First-principles data

Formula & Case & Theory & Remark & Energy cost of desorption [eV] \\
\hline
otherwise adsorbate-free β2(2×4) GaAs(001) & reaction C2H5* → C2H5(g) (desorption of a radical) at a surface As atom, a neighbouring As bears nothing, the dimer is a top one, 2.55 nm² cell & rev-vdW-DF2//r2SCAN+rVV10 & not checked against measurements & 1.39 \\
otherwise uncovered (110) surface of InP & reaction Ga(CH3)2* → GaCH3* + CH3(g) (desorption of a radical) at a surface P atom, 1.47 nm² cell & rev-vdW-DF2//r2SCAN+rVV10 & not checked against measurements; includes a rearrangement of the surface & 2.74 \\
4H-SiC(000$\bar{1}$) with all other sites capped by H & reaction Cl* → Cl(g) (desorption of a radical) at a surface C atom, a neighbouring C bears H, 0.98 nm² cell & r2SCAN+rVV10 & not checked against measurements & 3.66 \\